Computed values

Formula  System  Method  Remark  Result
amorphous In-Ga-Zn-O (In:Ga:Zn = 3:1:1)  O atom (bonded to 2 In and 2 Zn; 3.87 Å from the defect) at interstitial H (charge +1; as a hydroxyl; nearest metals In at 2.5 Å, Ga at 2.6 Å, In at 2.7 Å, In at 2.7 Å and In at 2.7 Å)  HSE06 on r²SCAN geometries  such values missed their lab check; a learned potential made the glass  quadrupole coupling C_Q of ¹⁷O 2.64 MHz
amorphous In-Ga-Zn-O (In:Ga:Zn = 1:3:6)  O atom (bonded to 2 Ga and 1 Zn; 3.39 Å from the defect) at interstitial H (charge +1; as a hydroxyl; nearest metals Ga at 2.5 Å, Zn at 2.6 Å, In at 3.0 Å, Zn at 3.0 Å and Zn at 3.1 Å)  DFT (r2SCAN)  such values missed their lab check; a learned potential made the glass  quadrupole coupling C_Q of ¹⁷O 5.40 MHz; field-gradient asymmetry η 0.75
amorphous In-Ga-Zn-O (In:Ga:Zn = 3:2:1)  O atom (neighbours Ga at 1.90 Å (which has 5 O), Zn at 1.93 Å (4 O), Zn at 1.97 Å (5 O), In at 2.64 Å (5 O); 2.66 Å from the defect) at an O vacancy (charge +2; the missing O was bonded to 2 In, 1 Ga and 1 Zn; nearest metals In at 2.4 Å, In at 2.5 Å, Ga at 2.6 Å, Zn at 2.9 Å and Zn at 3.0 Å)  LAK on r²SCAN geometries  such values missed their lab check; a learned potential made the glass  quadrupole coupling C_Q of ¹⁷O -2.79 MHz; field-gradient asymmetry η 0.48
In-Ga-O in the amorphous phase (In:Ga at. ratio 2:1)  O atom (bonded to 3 In; 3.80 Å from the defect) at an O vacancy holding two H (charge 0; as two H on metals; the missing O was bonded to 2 In and 1 Ga; nearest metals Ga at 1.9 Å, In at 2.0 Å, In at 2.1 Å, In at 3.4 Å and In at 3.8 Å)  DFT (r2SCAN)  such values missed their lab check; a learned potential made the glass; the structure isn't a minimum in HSE06; includes a lasting rearrangement of the glass  quadrupole coupling C_Q of ¹⁷O 5.50 MHz; field-gradient asymmetry η 0.52
amorphous Ga-Zn oxide (Ga:Zn = 2:1)  O atom (bonded to 3 Ga; 3.59 Å from the defect) at interstitial H (charge +1; as a hydroxyl; nearest metals Ga at 2.3 Å, Zn at 2.6 Å, Zn at 2.6 Å, Ga at 3.0 Å and Zn at 3.3 Å)  LAK on r²SCAN geometries  such values missed their lab check; a learned potential made the glass  quadrupole coupling C_Q of ¹⁷O 4.90 MHz
amorphous In-Ga-Zn-O (In:Ga:Zn = 2:1:3)  O atom (bonded to 2 In and 1 Ga at 1.87 to 2.21 Å), non-defective cell, melt-quench realization 6  LAK on r²SCAN geometries  such values missed their lab check; a learned potential made the glass  quadrupole coupling C_Q of ¹⁷O 4.68 MHz
Ga-Zn-O in the amorphous phase (Ga:Zn at. ratio 5:1)  O atom (bonded to 2 Ga and 1 Zn; 2.92 Å from the defect) at interstitial H (charge -1; as a hydroxyl; nearest metals Ga at 2.4 Å, Ga at 2.5 Å, Ga at 2.5 Å, Ga at 2.6 Å and Zn at 2.6 Å)  LAK on r²SCAN geometries  such values missed their lab check; a learned potential made the glass; metals trap two of the electrons; includes a lasting rearrangement of the glass  quadrupole coupling C_Q of ¹⁷O 4.58 MHz
amorphous In-Ga-Zn-O (In:Ga:Zn = 10:1:1)  O atom (bonded to 4 In; 2.60 Å from the defect) at interstitial H (charge +1; as a hydroxyl; nearest metals Zn at 2.5 Å, In at 2.7 Å, In at 2.8 Å, In at 2.8 Å and In at 3.4 Å)  LAK on r²SCAN geometries  such values missed their lab check; a learned potential made the glass  quadrupole coupling C_Q of ¹⁷O 2.56 MHz
amorphous Ga-Zn oxide (Ga:Zn = 1:5)  O atom (bonded to 1 Ga and 2 Zn at 1.84 to 1.95 Å), defect-free, quenched sample 4  LAK on r²SCAN geometries  such values missed their lab check; a learned potential made the glass  quadrupole coupling C_Q of ¹⁷O 4.95 MHz
amorphous-phase Ga2O3  O atom (bonded to 3 Ga; 2.48 Å from the defect) at an O vacancy (charge +2; the missing O was bonded to 3 Ga; nearest metals Ga at 2.1 Å, Ga at 2.1 Å, Ga at 2.2 Å, Ga at 3.1 Å and Ga at 3.1 Å)  LAK on r²SCAN geometries  such values missed their lab check; a learned potential made the glass  quadrupole coupling C_Q of ¹⁷O 5.44 MHz
amorphous In-Ga oxide (In:Ga = 1:2)  O atom (bonded to 1 In and 2 Ga; 3.71 Å from the defect) at an O vacancy holding one H (charge +1; as H on metal; the missing O was bonded to 1 In and 3 Ga; nearest metals Ga at 1.9 Å, Ga at 1.9 Å, Ga at 2.2 Å, In at 2.3 Å and Ga at 3.4 Å)  DFT (r2SCAN)  such values missed their lab check; a learned potential made the glass  quadrupole coupling C_Q of ¹⁷O 5.06 MHz; field-gradient asymmetry η 0.71
amorphous In-Ga oxide (In:Ga = 1:5)  O atom (bonded to 3 Ga; 3.72 Å from the defect) at interstitial H (charge -1; as H on metal; nearest metals Ga at 1.6 Å, Ga at 1.9 Å, Ga at 2.6 Å, Ga at 2.9 Å and Ga at 3.0 Å)  DFT (r2SCAN)  such values missed their lab check; a learned potential made the glass; usually not the lowest form at this charge  quadrupole coupling C_Q of ¹⁷O 4.93 MHz; field-gradient asymmetry η 0.67
amorphous In-Ga-Zn-O (In:Ga:Zn = 1:4:1)  O atom (neighbours Ga at 1.89 Å (which has 5 O), Ga at 1.97 Å (5 O), Zn at 2.03 Å (4 O), In at 2.29 Å (5 O); 3.65 Å from the defect) at interstitial H (charge -1; as H on metal; nearest metals Ga at 1.8 Å, In at 1.9 Å, Ga at 2.2 Å, Ga at 3.2 Å and Ga at 3.3 Å)  LAK on r²SCAN geometries  such values missed their lab check; a learned potential made the glass; usually not the lowest form at this charge; includes a lasting rearrangement of the glass  quadrupole coupling C_Q of ¹⁷O 2.53 MHz; field-gradient asymmetry η 0.52
amorphous-phase In2O3  O atom (bonded to 3 In; to 4 In without the defect; 1.90 Å from the defect) at an O vacancy (charge +2; the missing O was bonded to 4 In; nearest metals In at 2.3 Å, In at 2.5 Å, In at 2.5 Å, In at 2.7 Å and In at 3.7 Å)  DFT (r2SCAN)  such values missed their lab check; a learned potential made the glass  quadrupole coupling C_Q of ¹⁷O 5.60 MHz; field-gradient asymmetry η 0.35
amorphous In-Ga-Zn-O (In:Ga:Zn = 5:1:3)  O atom (bonded to 1 In, 1 Ga and 2 Zn; 3.28 Å from the defect) at an O vacancy holding two H (charge 0; as two H on metals; the missing O was bonded to 2 In and 2 Zn; nearest metals In at 2.1 Å, Zn at 2.3 Å, In at 2.4 Å, Zn at 2.6 Å and Zn at 3.7 Å)  LAK on r²SCAN geometries  such values missed their lab check; a learned potential made the glass  quadrupole coupling C_Q of ¹⁷O -3.31 MHz
amorphous In-Ga-Zn-O (In:Ga:Zn = 1:2:1)  O atom (bonded to 2 Ga and 1 Zn; 3.01 Å from the defect) at interstitial H (charge -1; as a hydroxyl; nearest metals Zn at 2.2 Å, Ga at 2.2 Å, In at 2.7 Å, Zn at 2.8 Å and Ga at 3.1 Å)  HSE06 on r²SCAN geometries  such values missed their lab check; a learned potential made the glass; metals trap two of the electrons, and in HSE06 such forms are almost never as stable as charge +1  quadrupole coupling C_Q of ¹⁷O 3.26 MHz
In-Ga-O in the amorphous phase (In:Ga at. ratio 3:1)  O atom (bonded to 4 In; 3.38 Å from the defect) at interstitial H (charge +1; as a hydroxyl; nearest metals In at 2.4 Å, In at 2.4 Å, In at 2.8 Å, In at 2.9 Å and In at 2.9 Å)  DFT (r2SCAN)  such values missed their lab check; a learned potential made the glass  quadrupole coupling C_Q of ¹⁷O -1.74 MHz; field-gradient asymmetry η 0.89
amorphous In-Ga-Zn-O (In:Ga:Zn = 1:3:2)  O atom (bonded to 1 In, 1 Ga and 1 Zn; 1.80 Å from the defect) at interstitial H (charge +1; as a hydroxyl; nearest metals Zn at 2.3 Å, In at 2.6 Å, Ga at 2.8 Å, Zn at 2.9 Å and Ga at 2.9 Å)  LAK on r²SCAN geometries  such values missed their lab check; a learned potential made the glass; includes a lasting rearrangement of the glass  quadrupole coupling C_Q of ¹⁷O 3.52 MHz
In-Zn-O in the amorphous phase (In:Zn at. ratio 1:1)  O atom (bonded to 3 In and 1 Zn at 1.93 to 2.29 Å), non-defective cell, melt-quench realization 7  LAK on r²SCAN geometries  such values missed their lab check; a learned potential made the glass  quadrupole coupling C_Q of ¹⁷O 2.01 MHz
amorphous In-Ga-Zn-O (In:Ga:Zn = 5:1:6)  O atom (bonded to 1 In and 3 Zn; 3.97 Å from the defect) at interstitial H (charge +1; as a hydroxyl; nearest metals Zn at 2.4 Å, Ga at 2.6 Å, Zn at 2.6 Å, Zn at 2.7 Å and In at 2.8 Å)  LAK on r²SCAN geometries  such values missed their lab check; a learned potential made the glass  quadrupole coupling C_Q of ¹⁷O -2.11 MHz
In-Ga-O in the amorphous phase (In:Ga at. ratio 1:1)  O atom (bonded to 3 Ga; 2.11 Å from the defect) at interstitial H (charge +1; as a hydroxyl; nearest metals Ga at 2.5 Å, In at 2.6 Å, In at 2.9 Å, Ga at 3.1 Å and Ga at 3.2 Å)  DFT (r2SCAN)  such values missed their lab check; a learned potential made the glass; the sign means little, as η is near 1  quadrupole coupling C_Q of ¹⁷O 3.60 MHz; field-gradient asymmetry η 0.98
Ga-Zn-O in the amorphous phase (Ga:Zn at. ratio 1:1)  O atom (bonded to 1 Ga and 2 Zn at 1.86 to 1.94 Å), non-defective cell, melt-quench realization 8  r²SCAN with semicore states  such values missed their lab check; a learned potential made the glass  quadrupole coupling C_Q of ¹⁷O 3.44 MHz
amorphous In-Zn oxide (In:Zn = 1:2)  O atom (bonded to 2 In and 2 Zn; to 2 In and 1 Zn without the defect; 3.20 Å from the defect) at interstitial H (charge -1; as a hydroxyl; nearest metals Zn at 2.5 Å, Zn at 2.6 Å, Zn at 2.7 Å, Zn at 2.8 Å and Zn at 2.9 Å)  HSE06 on r²SCAN geometries  such values missed their lab check; a learned potential made the glass; it may ionize in a larger cell; metals trap two of the electrons, and in HSE06 such forms are almost never as stable as charge +1; includes a lasting rearrangement of the glass  quadrupole coupling C_Q of ¹⁷O 2.53 MHz
amorphous InGaZnO4 (cooled at 3 K/ps)  O atom (bonded to 1 Ga and 2 Zn; 3.05 Å from the defect) at interstitial H (charge -1; as a hydroxyl; nearest metals Ga at 2.3 Å, Zn at 2.4 Å, Zn at 2.5 Å, Zn at 2.6 Å and In at 2.6 Å)  DFT (r2SCAN)  such values missed their lab check; a learned potential made the glass; it may ionize in a larger cell; metals trap two of the electrons, and in HSE06 such forms are almost never as stable as charge +1  quadrupole coupling C_Q of ¹⁷O 4.30 MHz; field-gradient asymmetry η 0.57